Compound  Space group  System  Method  Remark  Result
HgZn3Te4  No. 31  interstitial sulfur atom  the study of a defect in DD-RSH-CAM (with r2SCAN+rVV10's lattice and size correction)  -  donor level below the CBM (DD-RSH-CAM) 1.94 eV; DD-RSH-CAM acceptor transition level of the defect relative to the valence band maximum 1.73 eV; DD-RSH-CAM energy separation between the deepest defect level and the nearer of the VBM and CBM 0.36 eV
β-As2Te3  No. 166  arsenic-site polonium  a hydrogen-like model (on r2SCAN+rVV10's band mass)  a hydrogen-like estimate  donor level below the CBM (DD-RSH-CAM) 0.00 eV; DD-RSH-CAM energy separation between the deepest defect level and the nearer of the VBM and CBM 0.00 eV
4H-ZnS  -  interstitial cadmium atom  the study of a defect in DD-RSH-CAM (with r2SCAN's lattice and size correction)  -  donor level below the CBM (DD-RSH-CAM) 0.91 eV; DD-RSH-CAM energy separation between the deepest defect level and the nearer of the VBM and CBM 1.22 eV
MgCdSi2As4  No. 82  interstitial carbon atom  the study of a defect in DD-RSH-CAM (with r2SCAN's lattice and size correction)  -  donor level below the CBM (DD-RSH-CAM) 1.18 eV; DD-RSH-CAM acceptor transition level of the defect relative to the valence band maximum 1.44 eV; DD-RSH-CAM energy separation between the deepest defect level and the nearer of the VBM and CBM 0.76 eV
Mg2C  Fm-3m  interstitial C  the study of a defect in DD-RSH-CAM (with r2SCAN's lattice and size correction)  -  donor level below the CBM (DD-RSH-CAM) 0.03 eV; DD-RSH-CAM energy separation between the deepest defect level and the nearer of the VBM and CBM 0.52 eV
Zn2SiO4-IV  -  silicon-site indium  the study of a defect in DD-RSH-CAM (with r2SCAN's lattice and size correction)  -  donor level below the CBM (DD-RSH-CAM) 4.05 eV; DD-RSH-CAM acceptor transition level of the defect relative to the valence band maximum 3.06 eV; DD-RSH-CAM energy separation between the deepest defect level and the nearer of the VBM and CBM 3.06 eV
GeAsSe  No. 52  interstitial iron atom  the study of a defect in DD-RSH-CAM (with r2SCAN+rVV10's lattice and size correction)  -  donor level below the CBM (DD-RSH-CAM) 0.11 eV; DD-RSH-CAM energy separation between the deepest defect level and the nearer of the VBM and CBM 0.73 eV
MgCdTe2  No. 115  tellurium-site phosphorus  the study of a defect in DD-RSH-CAM (with r2SCAN+rVV10's lattice and size correction)  -  donor level below the CBM (DD-RSH-CAM) 2.24 eV; DD-RSH-CAM acceptor transition level of the defect relative to the valence band maximum 0.66 eV; DD-RSH-CAM energy separation between the deepest defect level and the nearer of the VBM and CBM 0.66 eV
Ag3InGa2Se6  I-4  interstitial F  the study of a defect in DD-RSH-CAM (with r2SCAN+rVV10's lattice and size correction)  -  donor level below the CBM (DD-RSH-CAM) 1.21 eV; DD-RSH-CAM acceptor transition level of the defect relative to the valence band maximum 0.55 eV; DD-RSH-CAM energy separation between the deepest defect level and the nearer of the VBM and CBM 0.55 eV
AgInS2  Pna21  interstitial Na  a hydrogen-like model (on r2SCAN's band mass)  a hydrogen-like estimate  donor level below the CBM (DD-RSH-CAM) 0.02 eV; DD-RSH-CAM energy separation between the deepest defect level and the nearer of the VBM and CBM 0.02 eV
Ag2HgGeTe2Se2  No. 5  germanium-on-silver antisite defect  a hydrogen-like model (on r2SCAN+rVV10's band mass)  a hydrogen-like estimate  donor level below the CBM (DD-RSH-CAM) 0.01 eV
zinc-blende GaAs  F-43m  interstitial Mg  a hydrogen-like model (on r2SCAN's band mass)  a hydrogen-like estimate  donor level below the CBM (DD-RSH-CAM) 0.01 eV; DD-RSH-CAM energy separation between the deepest defect level and the nearer of the VBM and CBM 0.02 eV